DFT results

compound, case, functional, remark, transition level above valence band of amorphous La2O3 (+2/0) [eV]
missing O atom near the interface of amorphous La₂O₃ with amorphous SiO₂, 1.8 Å into the amorphous La2O3 from interface 1, HSE06 hybrid DFT, one site in one model; the glass itself may hold the carrier; the defect moves or rebonds away from this site; a lower structure may be missing; this method missed its lab check, 4.35
missing O atom near the interface of amorphous La₂O₃ with amorphous HfO₂, "3.2 Å into the amorphous HfO2 from interface 2, at a site bonded to 3 Hf", HISS, one site in one model; not converged with the cell's size; a lower structure may be missing; the same calculation in HSE06 missed its lab check, 3.99